low-density a-InGaZnO4 (ρ = 4.75 g/cm³), H atom (of a hydroxyl; nearest O at 0.975 and 2.16 Å; its O has Ga at 1.93 Å (which has 4 O), Zn at 2.18 Å (4 O)) at interstitial H (charge +1; as a hydroxyl; nearest metals Ga at 2.4 Å, Zn at 2.5 Å, Zn at 2.7 Å, Zn at 2.7 Å and Zn at 3.2 Å) | LAK on r²SCAN geometries (remark: such values missed their lab check, which had only other elements; a learned potential made the glass) | quadrupole coupling C_Q of ²H: 0.269 MHz | field-gradient asymmetry η: 0.05